r2SCAN+U gives Na6MgAl4CrO12 [#7] an enthalpy of formation of -2.62 eV per atom.